First-principles data

[TM] MgHf3C (Pm-3m): density of states within about 0.2 eV of the Fermi energy = 0.423 states/eV per atom
[r²SCAN+rVV10] NbCoPtSi2 (I-4m2): density of states within about 0.2 eV of the Fermi energy = 0.727 states/eV per atom